Formula, System, Method, Remark, Result
5-layer stack of H-MoTe2 in AbA BcB CaC BcB CaC stacking, "sites lettered from the bottom, anions in capitals", LDA, not checked against measurements, interlayer spacing between layers 1 and 2 from the bottom (nearest atomic planes) 3.330 angstrom; interlayer spacing between layers 2 and 3 from the bottom (nearest atomic planes) 3.339 angstrom; interlayer spacing between layers 3 and 4 from the bottom (nearest atomic planes) 3.343 angstrom; interlayer spacing between layers 4 and 5 from the bottom (nearest atomic planes) 3.335 angstrom
3-layer stack of α-In2Se3-type In2S3 (fourfold side down) in AbBcA BcCaB CaAbC stacking, "sites lettered from the bottom, anions in capitals", r2SCAN+rVV10, "rough, as the gap is nearly or fully closed", interlayer spacing between layers 1 and 2 from the bottom (nearest atomic planes) 2.976 angstrom; interlayer spacing between layers 2 and 3 from the bottom (nearest atomic planes) 2.974 angstrom